First-principles data

Calculations on ScGaAl2N4 (Pmm2) (+3% biaxial strain in the (001) plane) with DFT (r2SCAN) yield an energy relative to the unstrained structure of 12.65 meV/atom and a half-trace of the in-plane stress tensor (compression negative) of 5.602 GPa.
With PET-OMAD-S (machine-learned potential), we obtain for Zn2GeSiBiSb3 (P1, #1) a lowest optical phonon frequency at Γ (imaginary shown as negative) of 43.84 1/cm.
Calculations on LiAgSe (Cmme) with BLYP+D3(BJ) (remark: doubtful: it relaxed to a cell whose proportions differ from the given one's by over 8%) yield an average volume per atom of 20.2 Å3/atom.
With hybrid DFT (HSE06), we obtain for ZnRu2W (Fm-3m, #225) (P = 2.5 GPa) a density of electronic states g(E) within roughly 0.2 eV on either side of the Fermi level of 0.066 states/eV per atom.